Simulation summary

The (100) surface of MoRh2 (space group Pnma) (4.7 Å film) was studied in HSE06 hybrid DFT (remark: doubtful: it includes the strain energy of another functional's geometry), where its surface energy σ equals 2.71 J m-2.

Within DFT (PBEsol), a (110)-oriented surface of SrGa2Al (space group Pnma) (9.1 Å film) is found to have a surface energy σ of 0.96 J m-2.

The (100) surface of HfGeTe (space group P4/nmm) (5.8 Å film) was studied in SevenNet-l3i5 (machine-learned potential), where its surface energy σ equals 1.07 J m-2.

A (110)-oriented surface of Au4Ag3Al (space group P4/mmm) (10.5 Å film) was studied in DFT (PBEsol), where its surface energy σ equals 1.08 J m-2.